Q: What does ωB97M-V/SMD//B3LYP-D4 give for the aqueous oxidation of the Ge-Ge bond of GeH-Ge at a corner of a ten-atom cage cut from germanium and capped with H, as on a (111) face (a cluster model of germanium) by HO2⁻ (3 further explicit waters, etchant at 1 mol/L, multistep oxidation) (remark: this method missed its lab check)?
A: The ΔG of the reactant complex vs. separated reactants (25 °C) is 16.5 kJ mol⁻¹, the Gibbs energy change on forming the intermediate (bond not yet broken) from the isolated reactants at 25 °C is 103.2 kJ mol⁻¹, the ΔG(25 °C) for separated reactants → TS2 (Ge–Ge and O–O cleavage with Ge–O formation and H transfer) is 117.7 kJ mol⁻¹ and the product-complex free energy at 25 °C, referenced to the free reactants is -294.3 kJ mol⁻¹.

Task: estimate the LC-ωPBE-D3(BJ)/SMD//B3LYP-D4 result for the Si–O bond-breaking reaction between the F⁻ ion and Si(OH)₃-OH under aqueous conditions (4 further explicit waters, etchant at 1 mol/L, associative path) (remark: this method missed its lab check).
Answer: ΔG of the reactant complex vs. separated reactants (25 °C) 8.3 kJ mol⁻¹, Gibbs free energy of the first transition state (Si-F bond formation) relative to the separated reactants at 25 °C 40.9 kJ mol⁻¹, ΔG(INT) vs. separated reactants (adduct, 25 °C) 31.1 kJ mol⁻¹, G_rel of transition state 2 (H transfer and Si–O bond rupture, 25 °C, zero at the isolated reactants) 80.4 kJ mol⁻¹ and product-complex free energy at 25 °C, referenced to the free reactants 29.7 kJ mol⁻¹

Task: estimate the ωB97M-V/SMD//B3LYP-D4 result for the aqueous cleavage of the Si-O bond of Si(OH)3-OH by acid hydrolysis with H3O⁺ (1 further explicit water, etchant at 1 mol/L, associative path) (remark: this method missed its lab check; with so few waters the separated reactants lie too high, so the etchant seems too reactive).
Answer: ΔG of the reactant complex vs. separated reactants (25 °C) 23.1 kJ mol⁻¹, ΔG(INT) vs. separated reactants (adduct, 25 °C) 55.9 kJ mol⁻¹ and product-complex free energy at 25 °C, referenced to the free reactants 23.3 kJ mol⁻¹

Task: estimate the LC-ωPBE-D3(BJ)/SMD//B3LYP-D4 result for the aqueous cleavage of the Si-O bond of Si(OH)3-OC(O)CH3 (a cluster model of deposited SiO2) by HF with H3O⁺ (3 further explicit waters, etchant at 1 mol/L, its parts already together, associative path) (remark: this method missed its lab check).
Answer: ΔG of the reactant complex vs. separated reactants (25 °C) 25.0 kJ mol⁻¹, Gibbs free energy difference ΔG at 25 °C of transition state 1 (Si-F formation accompanied by H transfer) with respect to the sum of the isolated reactants 52.2 kJ mol⁻¹, ΔG(INT) vs. separated reactants (adduct, 25 °C) 14.1 kJ mol⁻¹ and product-complex free energy at 25 °C, referenced to the free reactants -7.3 kJ mol⁻¹